Calculated properties

Compound, Symmetry, Functional, Formation enthalpy [eV/atom]
PbMn₂O₆, P3̄1m, r2SCAN meta-GGA, -1.69